DFT results

[r2SCAN meta-GGA] Pca2₁ Hf₀.₅Zr₀.₅O₂ with Sr on 6.25% and W on 6.25% of the cation sites, zero pressure, one Hf₁₄Zr₁₄Sr₂W₂O₆₄ SQS (remark: not checked against measurements): lattice constant a = 5.288 Å, lattice constant b = 5.084 Å, lattice constant c = 5.110 Å
[transition-state theory with Eckart tunneling on r2SCAN-D4//ωB97X-D3(BJ)] gas-phase ligand exchange Ti(N(CH3)2)3Cp + AlCl3 → Ti(N(CH3)2)3Cl + AlCpCl2 (remark: not checked against measurements; a lower saddle may exist; a far lower saddle may exist; the pair may be trapped as a complex; another path may be far faster): log10 of the rate constant in cm³ molecule⁻¹ s⁻¹ (100 °C, high-pressure limit) = -14.7, log10 of the rate constant in cm³ molecule⁻¹ s⁻¹ (200 °C, high-pressure limit) = -14.9, log10 of the rate constant in cm³ molecule⁻¹ s⁻¹ (300 °C, high-pressure limit) = -15.1, log10 of the rate constant in cm³ molecule⁻¹ s⁻¹ (400 °C, high-pressure limit) = -15.2
[rev-vdW-DF2] clean copper (110) surface, ordered monolayer of the amine C6H7N (R-NH2 → RNH2*, R = phenyl), 2-molecule cell, 4.46 molecules/nm² (remark: this kind of calculation missed its lab check; such tilts were far too large): mean tilt of the tails from the surface normal = 33.5 degrees
[harmonic transition-state theory on RPBE//rev-vdW-DF2] CHCCHCH(O)CC* → CHCCHCHO* + C2* on Rh(100) (remark: the saddle has no imaginary mode on a rigid slab): log10 of the forward rate constant in s⁻¹ (200 °C) = 5.7, log10 of the forward rate constant in s⁻¹ (300 °C) = 7.2, log10 of the forward rate constant in s⁻¹ (400 °C) = 8.2, log10 of the backward rate constant in s⁻¹ (300 °C, per site at unit coverages) = 6.6